First-principles data

Calculations on P63/mcm Nb5N6(0001) on F-43m InAs(111)A with r2SCAN+rVV10 yield a shortest distance across of 2.60 Å and an interface dipole of -0.120 eV.

With r2SCAN+rVV10 with HSE06 band edges, we obtain for the Li2O(111)/hexagonal GaN(0001)B interface, coincidence cell 2 a valence offset (film less substrate) of -0.392 eV and a conduction offset (film less substrate) of 3.08 eV.

Calculations on TiIr3Al2 (#123) with r2SCAN meta-GGA yield a bulk modulus of 250 GPa.

With r2SCAN meta-GGA, we obtain for Ti3Ta5C4 (P21) an energy of formation of -0.7 eV/atom.